First-principles data

InGa3PSb3 (Amm2), -3% biaxial strain in the (100) plane
functional: PBE0
theoretical min. direct gap: 1.166 eV
median energy of optical excitations: 4.823 eV